Simulation summary

SrYSe2F (P4/nmm), (100) surface, 10.1 Å film by r²SCAN => work function φ 4.44 eV